Calculated properties

Calculations on the point defect Mn_Sn in cassiterite (SnO2) (neutral defect with 3 unpaired electrons) with PBEsol yield a nearest-neighbor Mn–O distance (4 O atoms) of 1.93 Å, a Mn–O bond-stretching stiffness for each of the 4 O atoms closest to Mn of 3.7 eV/Å², a distance from Mn to each of its 5th through 6th closest O neighbors of 1.95 Å and a k_stretch(Mn–O) for the 5th–6th nearest O of 2.5 eV/Å².